DFT results

ScTaCoRu (F-43m) was studied in DFT (r2SCAN), where its site moments (Sc) equals -0.10 μB, its site moments (Ta) equals -0.10 μB, its site moments (Co) equals 1.42 μB and its site moments (Ru) equals 0.14 μB.
Within DFT (r2SCAN), tetragonal FeCo<sub>3</sub> (P4/mmm) is found to have a site moments (Fe) of 3.02 μB.
Within DFT (r2SCAN), tetragonal MnAuZn (I4mm) is found to have a site moments (Mn) of 4.18 μB and a site moments (Au) of 0.11 μB.
tetragonal EuHBr (P4/nmm) was studied in DFT (r2SCAN), where its site moments (Eu) equals 6.73 μB.
Within DFT (r2SCAN), monoclinic Li<sub>5</sub>IrO<sub>6</sub> (C2/m) is found to have a site moments (Ir) of 0.79 μB.
monoclinic RbTl<sub>2</sub>NpBr<sub>6</sub> (P2<sub>1</sub>/c) was studied in r²SCAN+U, where its site moments (Np) equals 3.78 μB.
Within DFT (r2SCAN), Fe2Ni (P-3m1) is found to have a site moments (Fe) of 2.87 μB and a site moments (Ni) of 0.97 μB.
monoclinic CsReH<sub>2</sub>Br<sub>8</sub> (C2/m) was studied in r²SCAN+rVV10, where its site moments (Re) equals 1.42 μB.
Within DFT (r2SCAN), rhombohedral Mn<sub>3</sub>CrSe<sub>6</sub> (R-3) is found to have a site moments (Cr) of 3.22 μB and a site moments (Se) of -0.14 μB.
Within r²SCAN+rVV10, monoclinic K<sub>2</sub>CeUS<sub>4</sub> (P2/m) is found to have a site moments (Ce) of 1.05 μB and a site moments (U) of 2.55 μB.
Within DFT (r2SCAN), orthorhombic Np<sub>2</sub>ClF<sub>6</sub> (Immm) is found to have a site moments (Np) of 3.03 μB.
tetragonal ZrNbNi<sub>2</sub>Ge<sub>4</sub> (P4mm) was studied in DFT (r2SCAN), where its site moments (Zr) equals 0.13 μB, its site moments (Nb) equals 0.09 μB and its site moments (Ni) equals 0.51 μB.
monoclinic K₂BaUSe₄ (No. 10) was studied in r²SCAN+rVV10, where its site moments (U) equals 2.02 μB.
Within DFT (r2SCAN), tetragonal VFePt<sub>2</sub> (P4/mmm) is found to have a site moments (V) of -2.06 μB, a site moments (Fe) of 3.12 μB and a site moments (Pt) of 0.16 μB.
NiVO4 (C2/m) was studied in r²SCAN+U, where its site moments (Ni) equals 1.06 μB and its site moments (V) equals 0.05 μB.
Within r²SCAN+U+rVV10, trigonal MgCo(OH)<sub>2</sub>Cl<sub>2</sub> (P3m1) is found to have a site moments (Co) of 2.61 μB.
Within r²SCAN+U, K2NaNpO4 (P2/m) is found to have a site moments (Np) of 1.74 μB.
rhombohedral Sr<sub>4</sub>Ca (R-3m) was studied in DFT (r2SCAN), where its site moments (Ca) equals 0.05 μB.
Within r²SCAN+U, rhombohedral NiTi<sub>3</sub>Sn<sub>2</sub>(PO<sub>4</sub>)<sub>6</sub> (R3) is found to have a site moments (Ni) of 1.72 μB.
NpS3 (P21/m) was studied in r²SCAN+rVV10, where its site moments (Np) equals 2.97 μB.
Within DFT (r2SCAN), CaLa3Ge2 (Pmc21) is found to have a site moments (Ca) of 0.11 μB.
Within r²SCAN+U, trigonal TlNiInF<sub>6</sub> (P312) is found to have a site moments (Ni) of 1.75 μB.
Fe6Ga2B (P-62m) was studied in DFT (r2SCAN), where its site moments (Ga) equals -0.09 μB and its site moments (B) equals -0.21 μB.
Within r²SCAN+U+rVV10, triclinic Cr(NH<sub>3</sub>)<sub>4</sub>(OH)Cl<sub>2</sub>·2H<sub>2</sub>O (P-1) is found to have a site moments (Cr) of 2.46 μB.
tetragonal TiCu<sub>2</sub>Au<sub>3</sub> (P4/mmm) was studied in DFT (r2SCAN), where its site moments (Ti) equals 0.73 μB.
Within DFT (r2SCAN), tetragonal Ta<sub>2</sub>WFe (P4/mmm) is found to have a site moments (Ta) of -0.23 μB, a site moments (W) of 0.08 μB and a site moments (Fe) of 1.84 μB.
rhombohedral Rb<sub>4</sub>Ce<sub>3</sub>InSe<sub>8</sub> (R-3m) was studied in r²SCAN+rVV10, where its site moments (Ce) equals 0.97 μB.
Within r²SCAN+rVV10, rhombohedral Rb<sub>4</sub>CaCe<sub>3</sub>S<sub>8</sub> (R-3m) is found to have a site moments (Ce) of 0.71 μB.
triclinic EuHP<sub>4</sub>O<sub>12</sub> (P-1) was studied in DFT (r2SCAN), where its site moments (Eu) equals 5.93 μB.
Within r²SCAN+rVV10, Fr2RbCmCl6 (Fm-3m) is found to have a site moments (Cm) of 6.65 μB.
monoclinic Sr<sub>2</sub>SnVO<sub>6</sub> (P2<sub>1</sub>/c) was studied in r²SCAN+U, where its site moments (V) equals 0.80 μB.
Within r²SCAN+U, tetragonal Sr<sub>3</sub>LaMn<sub>4</sub>O<sub>12</sub> (P-42m) is found to have a site moments (Mn) of 2.87 μB.